We ran r2SCAN on orthorhombic Ga4BPAs4 [Imm2, no. 44] and found that its m_e* is 0.27 mₑ.
When triclinic C8H7IO2Ru [P-1, no. 2] is calculated with r2SCAN+D3(BJ), the m_e* is 1.90 mₑ.
When monoclinic C12H32N2O9 [C2, no. 5] is calculated with optB88-vdW, the m_e* is 5.39 mₑ.
We ran PBEsol on Ag2ZnSiSSe3 [Cm] (+2.4% biaxial strain in the (001) plane, other dimensions held) and found that its m_e* is 0.10 mₑ.